DFT results

## ZrRuC in P-62m
BLYP results
incompressibility: 219 GPa

## CsRbMnH6 in F-43m
DFT-PBEsol results
incompressibility: 14 GPa

## CaLu2ZrCu4 in No. 166
MACE-MPA-0 (machine-learned potential) results
incompressibility: 67 GPa

## FeCo2Pd2 in No. 139
MACE-MPA-0 (machine-learned potential) results
incompressibility: 153 GPa

## CuCo2O2S2 in No. 74
SevenNet-0 (machine-learned potential) results
remark: doubtful: it relaxed to a cell whose proportions differ from the given one's by over 8%
incompressibility: 131 GPa

## ordered Cd3SnSe3.5Te0.5 in No. 6
PET-OMAD-S (machine-learned potential) results
incompressibility: 59 GPa

## SrMgO2 in No. 166, pressurized to 4 GPa
PET-MAD-S 1.6 (machine-learned potential) results
incompressibility: 126 GPa

## CePdSn in No. 216
DFT-PBEsol results
incompressibility: 95 GPa

## CdZnSSe in P3m1
MACE-MPA-0 (machine-learned potential) results
incompressibility: 48 GPa

## ordered Ge1.5Si1.5N4 in No. 9
PET-MAD-S 1.6 (machine-learned potential) results
incompressibility: 204 GPa

## ScTaMn4 in No. 187
PET-OMat-S (machine-learned potential) results
incompressibility: 168 GPa

## In2Cu in No. 225
PET-OMat-S (machine-learned potential) results
incompressibility: 55 GPa